First-principles data

According to DFT-r2SCAN, P dopant on the C sublattice at the Si core of the 90° Shockley partial on the basal plane in CSi in P63mc (4H polytype, Burgers vector 1/3⟨1-100⟩, line along ⟨11-20⟩, glide plane (0001), core structure: glide set, with the single-period reconstruction, one defect per 12.3 Å of line) (remark: this method missed its lab check in Si) has a defect–dislocation binding energy for q = +1, positive for attraction of 1.66 eV.

At the harmonic transition-state theory on RPBE//rev-vdW-DF2 level, the reaction HI* → H* + I* on Ru(0001) precovered with 2.0 CH2CHCHCH2 per nm² (1.02 nm² cell) (remark: any barrier to entering the layer is left out) shows a log10(s_r) at 300 °C, with s_r the reactive sticking coefficient without blocking by the layer of -5.3.

According to DFT-r2SCAN, C at an interstitial site (C_i) in rhombohedral AlLaO3 in R-3c (remark: the spin is unsure; a lower state may be missing) has a N_unpaired (q = +4) of 0.0, a N_unpaired (q = +3) of 1, a N_unpaired (q = +2) of 0.0, a N_unpaired (q = +1) of 1, a N_unpaired (q = 0) of 2 and a N_unpaired (q = -1) of 1.

At the ωB97M-V/SMD//B3LYP-D4 level, the aqueous cleavage of the Ge-N bond of GeF3-NHGe(OH)3 (a cluster model of the oxidised surface of a nitride of Ge) by HF with H3O⁺ (3 further explicit waters, etchant at 1 mol/L, its parts already together, associative path) (remark: this method missed its lab check; the change with temperature is unreliable; rough, as its top isn't a saddle) shows a Gibbs free energy barrier at 80 °C (largest rise from the reactants or any preceding minimum) of 50.5 kJ mol⁻¹ and a per-bond log10 TST rate (rate in s⁻¹) for 1 M preassociated etchant at T = 80 °C of 5.4.

At the HSE06 ΔSCF on r²SCAN+rVV10 geometries level, a Si atom (bonded to 4 O) of intact adsorbed Si(OEt)4 on pristine p(2×2)-reconstructed Ge(100) with buckled dimers (adsorbate coverage of 0.78 per nm²) (remark: not checked against measurements) shows a core-level Si 2p3/2 binding-energy shift (relative to Si bonded to 4 O in gaseous Si(OEt)4) of 0.30 eV.

According to RPBE//rev-vdW-DF2, adsorbed cyclo[CH(SiH)CHCHCHCH] → adsorbed cyclopentadienyl + adsorbed SiH on MoSi2(110) in its tetragonal form, Mo/Si-terminated has a forward barrier E_a,fwd, referenced to the adsorbed reactant of 0.57 eV.

According to LAK on r²SCAN geometries, an O atom (neighbours In at 2.04 Å (which has 5 O), In at 2.15 Å (4 O), In at 2.18 Å (5 O); 3.32 Å from the defect) at an O vacancy holding one H (charge -1; as H on metal; the missing O was bonded to 3 In and 1 Zn; nearest metals In at 1.9 Å, In at 2.1 Å, In at 2.6 Å, Zn at 2.7 Å and In at 2.9 Å) in amorphous indium zinc oxide with an atomic In:Zn ratio of 2:1 (remark: such values missed their lab check; a learned potential made the glass; it may ionize in a larger cell; metals trap two of the electrons, and in HSE06 such forms are almost never as stable as charge +1) has a nuclear quadrupole coupling constant C_Q of ¹⁷O of 4.45 MHz and an EFG asymmetry parameter η of 0.49.

According to DFT-HSE06, S on O's site next to a vacancy of O in monoclinic HfO2 in P21/c (charge -1, spin 1/2, on the O site with 3 Hf at a mean 2.08 Å and the O site with 3 Hf at a mean 2.08 Å, about C1 symmetry, nucleus: Hf with 7 O at 2.05 to 2.24 Å, 3.38 Å from the atom with the most spin) (remark: hardly checked against measurements for such a metal; this charge is never the stable one; the orbital term is left out, and may be large; the isotropic part lacks core polarization) has an isotropic hyperfine coupling constant of ¹⁷⁷Hf of 14.8 MHz and a ¹⁷⁷Hf dipolar HFC A_dip (A∥ = A_iso + 2A_dip) of 0.50 MHz.

At the ωB97M-V//ωB97X-D3(BJ) level, the gas-phase ligand exchange WOCl4 + In(CH3)3 → WO(CH3)Cl3 + In(CH3)2Cl (remark: not checked against measurements) shows an enthalpy of reaction at 298 K of -65.3 kJ mol⁻¹, a Gibbs free energy of reaction at 100 °C and 1 bar of -65.9 kJ mol⁻¹, a Gibbs free energy of reaction at 200 °C and 1 bar of -66.5 kJ mol⁻¹, a Gibbs free energy of reaction at 300 °C and 1 bar of -67.0 kJ mol⁻¹ and a Gibbs free energy of reaction at 400 °C and 1 bar of -67.6 kJ mol⁻¹.

At the r²SCAN molecular dynamics level, one impact of a neutral 12 eV H atom on p(2×2)-reconstructed clean Si(100) with buckled dimers (normal incidence, impact line 1.79 Å from a top Si atom and 0.84 Å from another Si atom 1.4 Å below the top, slab at 0 K) (remark: the error in the total energy is over a tenth of the energy lost; the slab is thin for this impact; one trajectory, not a mean) shows a kinetic energy of the remaining atoms at the end of the simulation (106 fs) of 0.27 eV, an increase in potential energy at the end of the 106 fs run of 0.26 eV and an energy lost to the surrounding solid (modeled as damping) by the end of the simulation at 106 fs of 0.23 eV.

According to ωB97X-D3(BJ), the product complex for the gas-phase ligand-exchange reaction Ir(CH3)F5 + Al(CH3)3 → Ir(CH3)2F4 + Al(CH3)2F (quartet electronic state) has an entropy with respect to the infinitely separated reactants (298 K, 1 bar) of -144.3 J/(mol K), a d(F–Al) of the shorter extra bond linking the two reactants of 1.77 angstrom, a Mayer BO (F-Al, shorter additional reactant–reactant bond) of 0.72, a F···Al separation in the longer of the additional bonds joining the reactants of 1.89 angstrom, a Mayer BO (F-Al, longer additional reactant–reactant bond) of 0.51 and a Hirshfeld group charge Q of the atoms originating from the first reactant of -0.42 e.

At the DFT-r2SCAN level, C at an interstitial site (C_i) in NV2 in P-31m (another low-lying site, C displaces N and occupies its site, adjacent to 6 V (host N off the lattice sites), 0.02 Å from the nearest ideal N site) shows a C vibrational energy ħω (lowest of three modes, frozen host lattice) of 81 meV, a second-lowest of the three local vibrational mode energies of C (host atoms fixed) of 85 meV and a highest C vibrational frequency ħω in the rigid-lattice approximation of 87 meV.